Computed values

Fe2P [I4/mcm, #140]
functional: DFT (PBEsol)
formation energy: -0.36 eV/atom
measured: Fe2P (P-62m): formation enthalpy = -161 kJ/mol (298 K)

FeCo6Ge [P-6m2, #187]
functional: MS-PBEl
remark: doubtful: it includes the strain energy of another functional's geometry
formation energy: -0.02 eV/atom

CdPb2SnS4 [C2/m, #12]
functional: PET-OMat-S (machine-learned potential)
formation energy: -0.49 eV/atom

K2PdNiH6 [P-3m1, #164]
functional: hybrid DFT (HSE06)
formation energy: -0.25 eV/atom

Ge2Pb9C5 [R3m, #160]
functional: DFT (PBEsol)
formation energy: 1.01 eV/atom

GeZr2C2Sn [I-4m2, #119]
functional: DFT (r2SCAN)
formation energy: 0.25 eV/atom

Ca3ZrTiRuO9 [Amm2, #38]
functional: MACE-MPA-0 (machine-learned potential)
formation energy: -2.77 eV/atom

PbMgLa2O5 [Immm, #71]
functional: MACE-MPA-0 (machine-learned potential)
formation energy: -2.75 eV/atom

C14H12N2S4 [P-1, #2]
functional: SevenNet-l3i5 (machine-learned potential)
remark: doubtful: it includes the strain energy of another functional's geometry
formation energy: -0.02 eV/atom

BaAgPO4 [P-42_1m, #113]
functional: DFT (r2SCAN)
formation energy: -2.28 eV/atom

TiRu7 [Fm-3m, #225]
functional: DFT (r2SCAN)
formation energy: -0.07 eV/atom

Nb4Mo2C3 [P3m1, #156]
functional: DFT-LDA
remark: doubtful: it includes the strain energy of another functional's geometry
formation energy: -0.43 eV/atom

Ta7NbC4 [Pm, #6]
functional: DFT (r2SCAN)
formation energy: -0.71 eV/atom

Cd2NF [Fd-3m, #227]
functional: DFT (r2SCAN)
formation energy: -0.61 eV/atom

NaInAsH [P6_3mc, #186]
functional: DFT (PBEsol)
formation energy: -0.25 eV/atom

InAsS3Se [P1, #1]
functional: PET-OMat-S (machine-learned potential)
formation energy: -0.20 eV/atom